Relaxed structures from a DFT study of the reaction SiH2(NHtBu)2 → SiH2(NHtBu)* + NHtBu* (dissociative adsorption) on bare α-Al2O3(0001)

They can include metastable forms, forms that only their symmetry keeps from distorting, and reference structures, such as a clean host or a free molecule. Many lattices were held, and may come from another functional. Learned potentials proposed many of the starting structures, and made any amorphous part.

A slab (56 Al, 8 C, 22 H, 2 N, 84 O and 1 Si atoms), relaxed in r2SCAN+rVV10 with the first 35 atoms held:
173
Lattice="12.5758 0 0 -6.2879 10.891 0 0 0 27.5" pbc="T T F"
Al 0.001 0 6
Al 8.085 1.556 6
Al 3.594 3.112 6
Al -0.897 4.668 6
Al 7.187 6.224 6
Al 2.696 7.78 6
Al -1.796 9.335 6
O 11.002 0.59 6.137
O 1.299 1.069 6.137
O 3.871 1.453 6.137
O 6.511 2.146 6.137
O 9.383 2.625 6.137
O -0.621 3.009 6.137
O 2.019 3.702 6.137
O 4.892 4.181 6.137
O 7.464 4.565 6.137
O -2.472 5.258 6.137
O 0.401 5.737 6.137
O 2.972 6.121 6.137
O 5.612 6.814 6.137
O -4.091 7.293 6.137
O -1.519 7.677 6.137
O 1.121 8.369 6.137
O 3.994 8.848 6.137
O 6.565 9.233 6.137
O -3.37 9.925 6.137
O -0.498 10.404 6.137
O 2.074 10.789 6.137
Al 5.391 1.038 7.002
Al 0.899 2.594 7.002
Al 8.984 4.149 7.002
Al 4.492 5.705 7.002
Al 0.001 7.261 7.002
Al -4.491 8.817 7.002
Al 3.594 10.373 7.002
Al 2.699 0.52 7.28
Al 10.788 2.083 7.279
Al 6.284 3.638 7.279
Al 1.796 5.183 7.285
Al -2.695 6.74 7.288
Al 5.394 8.29 7.284
Al 0.891 9.851 7.279
O 4.289 0.053 8.281
O 6.815 0.547 8.294
O 9.58 0.926 8.282
O -0.233 1.593 8.29
O 2.297 2.108 8.274
O 5.107 2.483 8.273
O 7.866 3.189 8.27
O 10.374 3.669 8.273
O 0.609 4.041 8.264
O 3.384 4.743 8.271
O 5.885 5.24 8.273
O 8.694 5.604 8.279
O -1.111 6.29 8.275
O 1.398 6.785 8.278
O 4.197 7.182 8.298
O 6.97 7.842 8.284
O -3.09 8.333 8.286
O -0.286 8.713 8.283
O 2.481 9.401 8.296
O 4.997 9.911 8.293
O -4.76 10.254 8.267
Al 8.079 1.606 9.142
Al 3.594 3.119 9.171
Al -0.898 4.671 9.169
Al 7.181 6.219 9.183
Al 2.667 7.764 9.202
Al -1.797 9.323 9.187
Al -6.229 10.865 9.173
Al 3.591 10.374 9.483
Al 5.377 1.019 9.581
Al 0.911 2.593 9.612
Al 8.989 4.167 9.614
Al 4.487 5.716 9.589
Al -0.009 7.252 9.592
Al -4.484 8.798 9.595
O 1.068 0.938 10.442
O 6.695 2.008 10.432
O -0.623 3.236 10.404
O 2.218 3.609 10.422
O 7.453 4.781 10.449
O 3.88 1.65 10.462
O 9.199 2.487 10.459
O 4.711 4.091 10.463
O -2.284 5.152 10.46
O 0.215 5.642 10.475
O 2.982 6.354 10.486
O 5.782 6.708 10.49
O 8.3 7.185 10.494
O -1.513 7.878 10.49
O 1.285 8.25 10.483
O 3.806 8.846 10.542
O 6.574 9.442 10.469
O -3.201 9.807 10.484
O -0.673 10.301 10.496
O 8.476 0.065 10.627
O 11.022 0.452 10.603
Al 10.858 2.164 11.404
Al 2.661 0.542 11.491
Al 6.273 3.646 11.45
Al 1.768 5.139 11.492
Al -2.7 6.698 11.497
Al 5.422 8.299 11.526
Al 0.87 9.818 11.55
Al 8.022 1.592 11.708
Al 3.541 3.097 11.744
Al 0.008 0.036 11.817
Al -0.883 4.643 11.766
Al 7.207 6.195 11.771
Al 2.671 7.755 11.812
Al -1.819 9.321 11.764
Al 3.586 10.334 12.048
O 2.399 2.014 12.54
O 7.674 3.102 12.528
O 6.937 0.477 12.624
O -0.397 1.589 12.563
O 5.095 2.697 12.591
O 10.51 3.543 12.557
O 0.624 4.185 12.577
O 3.191 4.632 12.607
O 6.068 5.104 12.632
O 8.711 5.749 12.643
O -1.305 6.162 12.64
O 1.557 6.644 12.647
O 4.218 7.355 12.622
O 6.801 7.727 12.644
O -2.921 8.199 12.635
O 2.298 9.315 12.606
O 5.141 9.803 12.597
O -4.771 10.467 12.644
O -2.223 10.844 12.629
Al 4.491 5.696 12.745
O -0.304 8.901 12.656
Al 5.344 1.038 12.758
O 9.546 1.123 12.796
Al -0.015 7.238 12.787
Al -4.488 8.81 12.775
Al 8.966 4.109 13.083
Al 0.896 2.587 13.271
Si 9.664 1.512 14.429
N 8.921 3.146 14.802
H 2.169 4.76 14.818
H 11.046 1.55 14.894
H 3.613 2.654 14.874
H 7.918 2.975 14.904
H -1.948 5.276 14.956
H 8.817 0.528 15.13
N 0.858 2.453 15.094
H 0.645 1.496 15.371
H -1.089 3.816 15.505
H 8.194 5.618 15.466
C -1.864 4.546 15.77
H 3.178 1.306 15.941
C 3.226 2.399 15.866
C 1.902 4.519 15.851
C 1.819 3.003 16.051
C 9.371 3.885 16.054
H 0.937 4.986 16.064
C 8.299 4.939 16.321
H 7.325 4.477 16.517
H 2.651 4.958 16.519
H 3.93 2.767 16.624
H -1.535 5.081 16.665
H 10.264 2.185 17.084
C 9.472 2.924 17.236
H 8.571 5.535 17.195
H 8.524 2.402 17.406
C 1.339 2.705 17.474
H 1.279 1.623 17.641
H 0.342 3.128 17.63
H 9.719 3.48 18.144
H 2.016 3.123 18.226

A slab (56 Al, 8 C, 22 H, 2 N, 84 O and 1 Si atoms), relaxed in r2SCAN+rVV10 with the first 35 atoms held:
173
Lattice="12.5758 0 0 -6.2879 10.891 0 0 0 27.5" pbc="T T F"
Al 0.001 0 6
Al 8.085 1.556 6
Al 3.594 3.112 6
Al -0.897 4.668 6
Al 7.187 6.224 6
Al 2.696 7.78 6
Al -1.796 9.335 6
O 11.002 0.59 6.137
O 1.299 1.069 6.137
O 3.871 1.453 6.137
O 6.511 2.146 6.137
O 9.383 2.625 6.137
O -0.621 3.009 6.137
O 2.019 3.702 6.137
O 4.892 4.181 6.137
O 7.464 4.565 6.137
O -2.472 5.258 6.137
O 0.401 5.737 6.137
O 2.972 6.121 6.137
O 5.612 6.814 6.137
O -4.091 7.293 6.137
O -1.519 7.677 6.137
O 1.121 8.369 6.137
O 3.994 8.848 6.137
O 6.565 9.233 6.137
O -3.37 9.925 6.137
O -0.498 10.404 6.137
O 2.074 10.789 6.137
Al 5.391 1.038 7.002
Al 0.899 2.594 7.002
Al 8.984 4.149 7.002
Al 4.492 5.705 7.002
Al 0.001 7.261 7.002
Al -4.491 8.817 7.002
Al 3.594 10.373 7.002
Al 2.699 0.52 7.28
Al 10.788 2.083 7.279
Al 6.283 3.637 7.28
Al 1.796 5.183 7.285
Al -2.696 6.74 7.287
Al 5.394 8.29 7.285
Al 0.891 9.851 7.28
O 4.29 0.054 8.28
O 6.816 0.548 8.294
O 9.58 0.926 8.283
O -0.233 1.593 8.289
O 2.298 2.109 8.275
O 5.107 2.483 8.275
O 7.866 3.189 8.27
O 10.373 3.669 8.273
O 0.61 4.041 8.264
O 3.384 4.742 8.273
O 5.884 5.239 8.273
O 8.693 5.604 8.279
O -1.111 6.29 8.274
O 1.398 6.786 8.278
O 4.196 7.182 8.299
O 6.97 7.841 8.283
O -3.089 8.332 8.285
O -0.286 8.713 8.283
O 2.481 9.401 8.296
O 4.996 9.911 8.292
O -4.76 10.254 8.266
Al 8.08 1.606 9.143
Al 3.594 3.119 9.176
Al -0.898 4.671 9.167
Al 7.18 6.218 9.183
Al 2.666 7.764 9.202
Al -1.797 9.323 9.186
Al -6.229 10.864 9.171
Al 3.593 10.375 9.485
Al 5.378 1.019 9.581
Al 0.91 2.593 9.611
Al 8.987 4.166 9.614
Al 4.486 5.715 9.59
Al -0.009 7.253 9.59
Al -4.485 8.797 9.595
O 1.069 0.937 10.438
O 6.696 2.007 10.434
O -0.626 3.235 10.403
O 2.217 3.605 10.428
O 7.451 4.78 10.449
O 3.879 1.649 10.462
O 9.2 2.487 10.46
O 4.708 4.091 10.467
O -2.286 5.152 10.459
O 0.213 5.645 10.473
O 2.982 6.353 10.487
O 5.781 6.708 10.489
O 8.299 7.185 10.494
O -1.513 7.877 10.49
O 1.285 8.25 10.483
O 3.807 8.846 10.544
O 6.571 9.441 10.464
O -3.197 9.806 10.478
O -0.672 10.302 10.495
O 8.479 0.065 10.63
O 11.026 0.454 10.604
Al 10.861 2.163 11.408
Al 2.663 0.535 11.479
Al 6.269 3.644 11.452
Al 1.766 5.139 11.495
Al -2.703 6.697 11.497
Al 5.421 8.298 11.525
Al 0.873 9.819 11.551
Al 8.026 1.593 11.711
Al 0.009 0.036 11.813
Al 3.537 3.092 11.757
Al -0.89 4.646 11.76
Al 7.202 6.192 11.771
Al 2.672 7.755 11.814
Al -1.819 9.32 11.762
Al 3.588 10.333 12.052
O 2.397 1.995 12.546
O 7.673 3.102 12.529
O 6.942 0.477 12.626
O -0.383 1.592 12.568
O 5.094 2.694 12.593
O 10.508 3.542 12.559
O 0.614 4.191 12.567
O 3.183 4.628 12.615
O 6.063 5.102 12.633
O 8.707 5.749 12.643
O -1.309 6.162 12.639
O 1.555 6.645 12.647
O 4.218 7.351 12.623
O 6.798 7.724 12.645
O -2.92 8.198 12.634
O 2.3 9.314 12.607
O 5.144 9.804 12.597
O -4.766 10.455 12.624
O -2.222 10.843 12.626
Al 4.485 5.69 12.747
O -0.303 8.902 12.654
Al 5.348 1.035 12.756
O 9.557 1.126 12.795
Al -0.018 7.238 12.772
Al -4.488 8.801 12.781
Al 8.964 4.11 13.085
Al 0.907 2.604 13.269
Si 9.706 1.528 14.425
N 8.923 3.142 14.802
H 1.392 0.147 14.899
H 3.425 1.609 14.9
H 11.095 1.615 14.866
H 7.922 2.954 14.899
H -1.96 5.277 14.977
H 8.901 0.522 15.145
N 0.974 2.782 15.086
H 1.16 3.758 15.307
H -1.099 3.821 15.535
H 8.178 5.608 15.479
C -1.879 4.547 15.792
C 1.166 0.502 15.909
C 3.176 1.975 15.901
H 3.545 3.003 15.987
H 0.085 0.433 16.061
C 1.645 1.943 16.076
C 9.359 3.876 16.062
C 8.281 4.923 16.328
H 7.308 4.455 16.515
H 3.688 1.356 16.65
H -4.628 10.732 16.629
H -1.56 5.082 16.691
H 10.244 2.163 17.078
C 9.455 2.905 17.236
H 8.544 5.514 17.209
H 8.507 2.383 17.399
C 1.293 2.435 17.484
H 0.209 2.401 17.633
H 1.619 3.473 17.618
H 9.703 3.452 18.149
H 1.772 1.828 18.259

A slab (56 Al, 8 C, 22 H, 2 N, 84 O and 1 Si atoms), relaxed in r2SCAN+rVV10 with the first 35 atoms held:
173
Lattice="12.5758 0 0 -6.2879 10.891 0 0 0 27.5" pbc="T T F"
Al 0.001 0 6
Al 8.085 1.556 6
Al 3.594 3.112 6
Al -0.897 4.668 6
Al 7.187 6.224 6
Al 2.696 7.78 6
Al -1.796 9.335 6
O 11.002 0.59 6.137
O 1.299 1.069 6.137
O 3.871 1.453 6.137
O 6.511 2.146 6.137
O 9.383 2.625 6.137
O -0.621 3.009 6.137
O 2.019 3.702 6.137
O 4.892 4.181 6.137
O 7.464 4.565 6.137
O -2.472 5.258 6.137
O 0.401 5.737 6.137
O 2.972 6.121 6.137
O 5.612 6.814 6.137
O -4.091 7.293 6.137
O -1.519 7.677 6.137
O 1.121 8.369 6.137
O 3.994 8.848 6.137
O 6.565 9.233 6.137
O -3.37 9.925 6.137
O -0.498 10.404 6.137
O 2.074 10.789 6.137
Al 5.391 1.038 7.002
Al 0.899 2.594 7.002
Al 8.984 4.149 7.002
Al 4.492 5.705 7.002
Al 0.001 7.261 7.002
Al -4.491 8.817 7.002
Al 3.594 10.373 7.002
Al 2.699 0.52 7.28
Al 10.788 2.083 7.279
Al 6.284 3.637 7.279
Al 1.795 5.183 7.285
Al -2.695 6.74 7.287
Al 5.394 8.29 7.285
Al 0.891 9.851 7.279
O 4.289 0.053 8.281
O 6.815 0.547 8.294
O 9.58 0.926 8.282
O -0.233 1.593 8.29
O 2.298 2.108 8.274
O 5.107 2.483 8.273
O 7.866 3.189 8.27
O 10.373 3.669 8.274
O 0.609 4.041 8.264
O 3.384 4.743 8.271
O 5.885 5.24 8.273
O 8.694 5.604 8.279
O -1.111 6.29 8.275
O 1.397 6.785 8.278
O 4.196 7.182 8.299
O 6.97 7.842 8.284
O -3.09 8.333 8.286
O -0.286 8.713 8.283
O 2.481 9.4 8.295
O 4.997 9.911 8.292
O -4.761 10.254 8.267
Al 8.079 1.605 9.141
Al 3.594 3.119 9.171
Al -0.898 4.671 9.17
Al 7.181 6.219 9.184
Al 2.666 7.764 9.202
Al -1.797 9.323 9.187
Al -6.23 10.865 9.173
Al 3.591 10.374 9.482
Al 5.377 1.018 9.58
Al 0.911 2.593 9.612
Al 8.988 4.167 9.614
Al 4.487 5.716 9.589
Al -0.01 7.252 9.592
Al -4.484 8.798 9.595
O 1.068 0.938 10.441
O 6.695 2.008 10.432
O -0.623 3.236 10.405
O 2.218 3.608 10.421
O 7.452 4.781 10.449
O 3.88 1.649 10.461
O 9.199 2.487 10.458
O 4.71 4.091 10.463
O -2.284 5.152 10.46
O 0.215 5.642 10.476
O 2.983 6.354 10.487
O 5.781 6.708 10.491
O 8.3 7.184 10.494
O -1.514 7.877 10.49
O 1.286 8.249 10.483
O 3.807 8.847 10.544
O 6.574 9.442 10.468
O -3.201 9.807 10.483
O -0.674 10.301 10.495
O 8.475 0.064 10.625
O 11.022 0.451 10.601
Al 10.856 2.163 11.403
Al 2.66 0.541 11.49
Al 6.273 3.646 11.451
Al 1.767 5.138 11.493
Al -2.7 6.696 11.499
Al 5.423 8.298 11.527
Al 0.871 9.818 11.549
Al 8.023 1.591 11.708
Al 3.541 3.097 11.744
Al 0.008 0.035 11.816
Al -0.884 4.642 11.767
Al 7.208 6.194 11.773
Al 2.671 7.755 11.813
Al -1.82 9.32 11.763
Al 3.588 10.33 12.044
O 2.399 2.013 12.539
O 7.674 3.1 12.529
O 6.937 0.476 12.623
O -0.398 1.588 12.56
O 5.095 2.697 12.591
O 10.509 3.541 12.558
O 0.624 4.184 12.576
O 3.191 4.631 12.607
O 6.067 5.104 12.632
O 8.711 5.746 12.645
O -1.305 6.161 12.642
O 1.557 6.643 12.648
O 4.218 7.354 12.624
O 6.802 7.727 12.644
O -2.922 8.198 12.635
O 2.298 9.314 12.605
O 5.142 9.802 12.597
O -4.771 10.467 12.643
O -2.223 10.843 12.628
Al 4.491 5.695 12.743
O -0.303 8.899 12.655
Al 5.344 1.038 12.755
O 9.547 1.12 12.791
Al -0.015 7.237 12.785
Al -4.487 8.811 12.78
Al 8.966 4.105 13.088
Al 0.894 2.585 13.267
Si 9.668 1.5 14.426
H 3.606 2.65 14.849
N 8.922 3.13 14.804
H 2.171 4.753 14.804
H 11.05 1.539 14.889
H 7.918 2.956 14.904
H -1.965 5.27 14.974
H 8.826 0.511 15.128
N 0.851 2.45 15.089
H 0.639 1.494 15.366
H -1.092 3.81 15.503
H 8.17 5.58 15.504
C 3.224 2.391 15.841
C -1.872 4.531 15.779
C 1.903 4.513 15.837
H 3.173 1.298 15.909
C 1.82 2.999 16.039
H 0.936 4.98 16.049
C 9.371 3.855 16.064
C 8.292 4.896 16.352
H 2.65 4.954 16.506
H 3.933 2.754 16.597
H 7.325 4.422 16.556
H -1.542 5.059 16.679
H 10.293 2.156 17.07
C 9.489 2.881 17.234
H 8.569 5.488 17.227
H 8.552 2.342 17.402
C 1.352 2.7 17.466
H 1.281 1.618 17.628
H 0.361 3.134 17.636
H 9.732 3.43 18.147
H 2.042 3.107 18.213

A slab (56 Al, 8 C, 22 H, 2 N, 84 O and 1 Si atoms), relaxed in r2SCAN+rVV10 with the first 35 atoms held:
173
Lattice="12.5758 0 0 -6.2879 10.891 0 0 0 27.5" pbc="T T F"
Al 0.001 0 6
Al 8.085 1.556 6
Al 3.594 3.112 6
Al -0.897 4.668 6
Al 7.187 6.224 6
Al 2.696 7.78 6
Al -1.796 9.335 6
O 11.002 0.59 6.137
O 1.299 1.069 6.137
O 3.871 1.453 6.137
O 6.511 2.146 6.137
O 9.383 2.625 6.137
O -0.621 3.009 6.137
O 2.019 3.702 6.137
O 4.892 4.181 6.137
O 7.464 4.565 6.137
O -2.472 5.258 6.137
O 0.401 5.737 6.137
O 2.972 6.121 6.137
O 5.612 6.814 6.137
O -4.091 7.293 6.137
O -1.519 7.677 6.137
O 1.121 8.369 6.137
O 3.994 8.848 6.137
O 6.565 9.233 6.137
O -3.37 9.925 6.137
O -0.498 10.404 6.137
O 2.074 10.788 6.137
Al 5.39 1.038 7.002
Al 0.899 2.594 7.002
Al 8.984 4.149 7.002
Al 4.492 5.705 7.002
Al 0.001 7.261 7.002
Al -4.49 8.817 7.002
Al 3.594 10.373 7.002
Al 2.697 0.519 7.282
Al 10.783 2.074 7.272
Al 6.285 3.634 7.276
Al 1.8 5.186 7.284
Al -2.695 6.744 7.283
Al 5.389 8.298 7.286
Al 0.898 9.85 7.282
O 4.277 0.053 8.285
O 6.785 0.549 8.27
O 9.593 0.929 8.275
O -0.211 1.616 8.277
O 2.3 2.112 8.282
O 5.1 2.485 8.272
O 7.86 3.183 8.259
O 10.381 3.678 8.271
O 0.616 4.05 8.271
O 3.383 4.737 8.27
O 5.889 5.234 8.274
O 8.696 5.609 8.285
O -1.111 6.292 8.281
O 1.403 6.787 8.293
O 4.205 7.157 8.279
O 6.976 7.844 8.289
O -3.087 8.336 8.291
O -0.284 8.708 8.29
O 2.478 9.397 8.289
O 4.996 9.895 8.285
O -4.768 10.266 8.283
Al 8.063 1.558 9.126
Al 3.6 3.121 9.17
Al -0.894 4.68 9.152
Al 7.17 6.225 9.187
Al 2.706 7.772 9.194
Al -1.792 9.327 9.189
Al -6.27 10.883 9.17
Al 5.373 1.025 9.581
Al 0.939 2.597 9.601
Al 8.962 4.189 9.578
Al 4.488 5.711 9.581
Al 0.015 7.264 9.591
Al -4.486 8.806 9.588
Al 3.583 10.348 9.595
O 11.19 0.494 10.446
O 6.676 2.027 10.435
O 9.166 2.529 10.383
O -0.611 3.223 10.41
O 2.222 3.611 10.436
O 7.454 4.789 10.449
O 8.383 0.128 10.487
O 1.071 0.978 10.5
O 3.872 1.653 10.461
O 4.709 4.092 10.466
O -2.279 5.114 10.488
O 0.224 5.637 10.484
O 2.992 6.328 10.498
O 5.781 6.705 10.486
O 8.312 7.185 10.505
O -1.494 7.865 10.503
O 1.305 8.268 10.506
O 3.809 8.741 10.466
O 6.585 9.446 10.481
O -3.205 9.801 10.501
O -0.677 10.302 10.488
Al 10.749 2.104 11.105
Al 6.277 3.637 11.441
Al 2.676 0.543 11.496
Al 1.798 5.153 11.502
Al -2.688 6.691 11.509
Al 5.39 8.321 11.479
Al 0.926 9.862 11.505
Al 8.054 1.568 11.683
Al 3.561 3.099 11.741
Al -0.846 4.631 11.739
Al -0.009 0.053 11.782
Al 7.206 6.201 11.776
Al 2.709 7.814 11.785
Al -1.788 9.323 11.768
O 7.675 3.079 12.522
O 10.525 3.455 12.54
O 6.98 0.472 12.624
O 9.681 1.224 12.564
O 2.426 2.009 12.56
O 5.107 2.691 12.584
O 0.627 4.156 12.592
O 3.197 4.624 12.629
O 6.066 5.105 12.622
O -1.287 6.13 12.644
O 1.585 6.673 12.63
O 4.226 7.383 12.645
O 6.796 7.745 12.62
O -2.908 8.199 12.634
O -0.259 8.912 12.641
O 5.148 9.824 12.574
O -4.789 10.493 12.645
O -2.196 10.849 12.623
Al 4.489 5.712 12.708
O 8.723 5.717 12.651
Al -0.004 7.238 12.734
Al -4.483 8.827 12.692
O 2.353 9.371 12.655
Al 5.382 1.038 12.774
O -0.465 1.603 12.815
Al 8.93 4.074 13.09
Al 3.641 10.394 13.16
Al 1.046 2.642 13.395
Si 10.697 2.118 13.774
H 9.309 3.018 14.436
H 3.917 2.137 14.671
N 10.466 0.489 14.765
H -1.142 2.909 14.773
H 11.428 0.224 14.999
H 3.076 0.617 15.025
H 1.564 10.626 15.054
N 1.213 2.512 15.2
H 7.968 1.488 15.275
C 3.46 1.539 15.467
C 8.195 0.523 15.735
H 0.466 2.964 15.715
H 3.219 4.265 15.674
H 3.369 9.102 15.908
C 9.682 0.383 16.045
C 2.337 2.342 16.121
H 4.226 1.294 16.21
C 2.89 3.708 16.556
C 3.67 9.883 16.615
H 7.619 0.441 16.661
H 9.907 2.455 16.669
H 4.735 9.756 16.836
C 10.141 1.452 17.032
H 1.478 0.591 17.068
H 2.11 4.295 17.052
H 11.221 1.388 17.195
H 3.735 3.608 17.248
C 1.848 1.58 17.359
H 3.111 9.732 17.542
H 1.028 2.125 17.84
H 9.641 1.312 17.994
H 2.645 1.452 18.099
